Within r2SCAN+rVV10, the band of the O-H stretch of hydrogen-bonded OH bonded to Si (one mode per cell) at the reacting site after the step O-SiMe3* + MoO2Cl2 → O-MoO2Cl* + SiMe3Cl (earlier: SiMe3(NMe2) binds at O-H and loses NMe2 as HNMe2) on α-cristobalite SiO2(101) with 4.9 single silanols per nm² (1.6 nm² cell) (remark: the product may have lower forms) is found to have a mean length of the stretching bonds of 0.973 Å, a Cartesian force constant between the bond's two atoms (along the bond) of 43.8 eV/Å² and a hydrogen-bond length from H to O of 1.83 Å. Within rev-vdW-DF2, the band of the N-H stretch of hydrogen-bonded NH2 bonded to Hf and Si (the lower in wavenumber of 2 such; one mode per cell) at the reacting site after the step N-HfCl(NH2)2* + NH3 → N-Hf(NH2)3* + HCl (earlier: HfCl4 binds at N-H and loses Cl as HCl, then NH3 replaces the grafted group's Cl with NH2, releasing HCl (twice)) on β-Si$_3$N$_4$(0001) with 6.0 NH$_2$/nm² and 6.0 NH/nm² (computational cell 1.5 nm² in area) (remark: the product may have lower forms) is found to have a mean length of the stretching bonds of 1.042 Å. Within rev-vdW-DF2, the band of the antisymmetric Ru-N stretch of NH bonded to three Ru (2 modes per cell) at the reacting site after the step NH2* → NH* + H* (earlier: NH2 is adsorbed alone) on adsorbate-free Ru(0001) (computational cell 1.0 nm² in area) (remark: the product may have lower forms) is found to have a mean length of the stretching bonds of 2.011 Å. The band of the O-H stretch of hydrogen-bonded OH bonded to Hf and In (one mode per cell) at the reacting site before the step O-H* + O-HfCl3* → (O)2HfCl2* + HCl (earlier: HfCl4 binds at O-H and loses Cl as HCl) on a-InGaZnO$_4$ surface at a coverage of 6.9 OH/nm² (computational cell 1.2 nm² in area) was studied in r2SCAN+rVV10 (remark: one small patch, and a learned potential made the glass), where its mean length of the stretching bonds equals 1.002 Å, its Cartesian force constant between the bond's two atoms (along the bond) equals 31.3 eV/Å² and its hydrogen-bond length from H to O equals 1.61 Å. Within PBEsol, the band of the symmetric C-H stretch of CH3 bonded to In (one mode per cell) at the reacting site after the step InMe3 → InMe2* + Me* on adsorbate-free Mo(110) (computational cell 1.1 nm² in area) (remark: the product may have lower forms) is found to have a mean length of the stretching bonds of 1.100 Å. Within r2SCAN+rVV10, the band of the antisymmetric Hf-O stretch of O bonded to three Hf and Si (one mode per cell) at the reacting site after the step O-H* + SiH3(NSi2H6) → O-SiH3* + disilazane on hydroxylated ($\bar{1}$11) face of monoclinic-phase HfO$_2$ with singly coordinated OH at 2.3 nm⁻² and bridging OH at 2.3 nm⁻² (computational cell 1.3 nm² in area) (remark: the product may have lower forms) is found to have a mean length of the stretching bonds of 2.200 Å and a Cartesian force constant between the bond's two atoms (along the bond) of 2.3 eV/Å².